DFT results

Formula & Space group & Case & Theory & Ionisation energy [eV] \\
\hline
TlCl & No. 225 & (001) facet, 19.0 Å thick & PBEsol & 5.33 \\
ZrS$_2$I$_2$ & No. 2 & nanosheet, 2-layer stack & r2SCAN+D3(BJ)-ATM & 6.22 \\
SnPb$_2$SSe$_2$ & No. 44 & (010) facet, 12.0 Å thick & HSEsol & 4.74 \\
Hf3TiSe8 & - & sheet & HSE06 & 5.98 \\
ordered CdSe$_{0.5}$Te$_{0.5}$ & No. 31 & (100) facet, 6.7 Å thick & PBEsol & 5.43 \\
TeSe$_2$ & - & nanosheet & PBEsol & 5.30 \\
MgCd2Se3 & P-3m1 & (10-10) surface, 13.7 Å film & PBEsol & 5.94 \\
ordered Hg$_{0.25}$Zn$_{0.75}$Te & No. 8 & (010) facet, 4.4 Å thick & HSE06 & 5.80 \\
RhSbO$_4$ & No. 14 & (010) facet, 4.6 Å thick & HSE06 & 8.54 \\
TlKCl$_2$ & No. 225 & (110) facet, 8.0 Å thick & HSE06 & 6.34 \\
SnSrTeO$_6$ & No. 149 & (11-20) facet, 8.0 Å thick & HISS+SOC & 8.58 \\
AgScFr$_2$Cl$_6$ & No. 225 & (110) facet, 11.0 Å thick & r²SCAN & 6.85 \\